[rev-vdW-DF2] α-cristobalite SiO2(101) with a single-silanol density of 4.9 nm⁻², band of the O-H stretch of weakly hydrogen-bonded OH bonded to Mg and Si (one mode per cell) at the reacting site after the step Mg-O-H* + Hf(NMe2)4 → Mg-O-Hf(NMe2)3* + HNMe2 (earlier: MgCp2 binds at O-H and loses Cp as CpH, then H2O replaces the grafted group's Cp with OH, releasing CpH), computational cell 1.6 nm² in area (remark: such values missed their lab check in r2SCAN+rVV10; the product may have lower forms): harmonic wavenumber = 3471 cm-1